DFT results

PET-OMat-S (machine-learned potential) run on Mn2Fe2PdNi3 [P4mm] finished: Voigt–Reuss–Hill shear modulus = 64.97 GPa, polycrystalline Young's modulus (Hill) = 171.4 GPa, c11 = 248.2 GPa, c12 = 64.03 GPa, c13 = 147.5 GPa, c33 = 225.6 GPa